Calculated properties

Q: What does r2SCAN+rVV10 give for Tl2ReOCl5 (I4mm, No. 107)?
A: The mean Bader charge (Tl) is 0.79 e, the mean Bader charge (Re) is 2.09 e, the mean Bader charge (O) is -0.77 e and the mean Bader charge (Cl) is -0.58 e.

Task: estimate the DFT-r2SCAN result for Mg7Ni2In2 (Immm, No. 71).
Answer: mean Bader charge (Mg) 1.38 e, mean Bader charge (Ni) -3.21 e and mean Bader charge (In) -1.63 e

Q: What does DFT-r2SCAN give for Y4Si3S12 (R3c, No. 161)?
A: The mean Bader charge (Y) is 2.08 e, the mean Bader charge (Si) is 2.71 e and the mean Bader charge (S) is -1.37 e.

Q: What does DFT-r2SCAN give for Pd4InGa3 (R3, No. 146)?
A: The mean Bader charge (Pd) is -0.55 e, the mean Bader charge (In) is 0.67 e and the mean Bader charge (Ga) is 0.51 e.

Q: What does DFT-r2SCAN give for La2IrPt3Si4 (P-4m2, No. 115)?
A: The mean Bader charge (La) is 1.62 e, the mean Bader charge (Ir) is -1.23 e, the mean Bader charge (Pt) is -1.70 e and the mean Bader charge (Si) is 0.78 e.

Q: What does DFT-r2SCAN give for Rb3K2AgF6 (C2/m, No. 12)?
A: The mean Bader charge (Rb) is 0.88 e, the mean Bader charge (K) is 0.88 e, the mean Bader charge (Ag) is 0.73 e and the mean Bader charge (F) is -0.85 e.

Task: estimate the DFT-r2SCAN result for Au5Sb (P-62m, No. 189).
Answer: mean Bader charge (Au) -0.13 e and mean Bader charge (Sb) 0.66 e

Q: What does r2SCAN+rVV10 give for Na2SnHBr5 (Cmc21)?
A: The mean Bader charge (Na) is 0.89 e, the mean Bader charge (Sn) is 1.18 e, the mean Bader charge (H) is 0.21 e and the mean Bader charge (Br) is -0.63 e.

Q: What does DFT-r2SCAN give for Nb5AlSn2 (I4/mcm)?
A: The mean Bader charge (Nb) is 0.46 e, the mean Bader charge (Al) is -0.31 e and the mean Bader charge (Sn) is -1.00 e.

Task: estimate the r2SCAN+rVV10 result for C4H10N2 (P21/c, No. 14).
Answer: mean Bader charge (C) 0.36 e, mean Bader charge (H) 0.08 e and mean Bader charge (N) -1.13 e

Q: What does r2SCAN+rVV10 give for Ba(AsF6)2 (P1)?
A: The mean Bader charge (Ba) is 1.79 e, the mean Bader charge (As) is 3.25 e and the mean Bader charge (F) is -0.69 e.

Task: estimate the DFT-r2SCAN result for Co3Al4 (R-3m, No. 166).
Answer: mean Bader charge (Co) -2.13 e and mean Bader charge (Al) 1.60 e